Simulation summary

[HSE06] Fe3Al (Fm-3m), +2% biaxial strain in the (001) plane (remark: doubtful: the run may have ended in a false, metastable or unconverged electronic or spin state; without LO-TO splitting): ω_max(Γ) = 343 1/cm
[r2SCAN] Cl6SrTh (R-3), applied [11-20]–[0001] shear of +2.25% (remark: without LO-TO splitting): ω_max(Γ) = 302 1/cm
[r2SCAN] MgO4Ru (Pnc2) (remark: without LO-TO splitting): ω_max(Γ) = 720 1/cm
[MACE-MPA-0 (machine-learned potential)] CuRu4Ta3 (Pmmm), uniaxially strained by +1.5% along [001] (remark: without LO-TO splitting): ω_max(Γ) = 221 1/cm
[r2SCAN] SnSi3 (P-6m2) (remark: without LO-TO splitting): ω_max(Γ) = 467 1/cm
[PBEsol] BiIMgS2 (C2/m) (remark: without LO-TO splitting): ω_max(Γ) = 307 1/cm
[LDA] CCl2F2 (Fdd2) (remark: doubtful: it relaxed to a cell whose proportions differ from the given one's by over 8%; without LO-TO splitting): ω_max(Γ) = 1099 1/cm
[PBEsol] CsF6I (R-3), biaxially strained by +2% in the (10-10) plane (remark: without LO-TO splitting): ω_max(Γ) = 555 1/cm